Simulation summary

At the optB88-vdW level, Sr2Bi2O7 (space group Imma) (-2.4% uniaxial deformation along [001], cell otherwise fixed) shows an energy relative to the unstrained cell of 5.214 meV/atom and a uniaxial stress, positive in tension of -4.478 GPa. At the PET-MAD-S 1.6+D3(BJ) (machine-learned potential) level, RbKO2 (space group C2/c) (+2.25% strain applied along the [001] axis) shows an energy relative to the unstrained cell of 0.725 meV/atom and a uniaxial stress, positive in tension of 0.499 GPa. According to rMS-RPBEl, trirutile magnesium tantalate (+1.6% strain applied along the [110] axis) has an energy relative to the unstrained cell of 2.865 meV/atom and a uniaxial stress, positive in tension of 5.183 GPa. According to DFT (r2SCAN), Cd8S6SeTe (space group R3m) (-1% strain applied along the [0001] axis) has an energy relative to the unstrained cell of 0.549 meV/atom and a uniaxial stress, positive in tension of -0.646 GPa.